| Compound | Symmetry | System | Theory | Isotropic ¹³C hyperfine coupling a [MHz] | Axial ¹³C hyperfine coupling b (A∥ = a + 2b) [MHz] | Net spin on the atom (in its Voronoi cell) [electrons] | Net s spin on the atom (in its PAW sphere) [electrons] | Net p spin on the atom (in its PAW sphere) [electrons] |
|---|---|---|---|---|---|---|---|---|
| 4H-SiC | P63mc | Nb on Si's site, 4H polytype, charge -1, spin 1, on the quasi-cubic site of Si, about C3v symmetry, nucleus: C with 4 Si at 1.88 Å, 4.24 Å from the atom with the most spin, mean of 6 alike | HSE06 | 4.55 | 0.43 | 0.008 | 0.001 | 0.003 |